DFT results

## ordered Mo0.5W0.5SSe0.75Te0.25 in Pm, periodic 1/1 multilayer
r²SCAN+D3(BJ) results
calculated density: 7.362 g/cc
mean nearest-neighbour distance: 2.460 angstrom
a-axis lattice constant: 5.630 angstrom
b-axis length: 3.258 angstrom
c: 12.94 angstrom
β (conventional cell): 90.40 °

## HfZrPd2Sn2 in P-4m2, 2 + 2 superlattice
PBEsol results
calculated density: 9.592 g/cc
mean nearest-neighbour distance: 2.721 angstrom
a-axis lattice constant: 4.450 angstrom
c: 12.59 angstrom
mean interatomic distance between zirconium and its 4 nearest neighbouring atoms: 2.733 angstrom
mean interatomic distance between hafnium and its 4 nearest neighbouring atoms: 2.718 angstrom

## TaSnSe2S2 in Pm, 1 + 1 superlattice
PBE+D3(BJ) results
calculated density: 6.242 g/cc
mean nearest-neighbour distance: 2.532 angstrom
a-axis lattice constant: 5.815 angstrom
b-axis length: 3.588 angstrom
c: 6.654 angstrom
β (conventional cell): 91.25 °

## GeO4V in Cmmm, periodic 1/1 multilayer
PBEsol results
calculated density: 5.405 g/cc
mean nearest-neighbour distance: 1.898 angstrom
a-axis lattice constant: 6.334 angstrom
b-axis length: 6.374 angstrom
c: 2.855 angstrom
mean interatomic distance between vanadium and its 6 nearest neighbouring atoms: 1.918 angstrom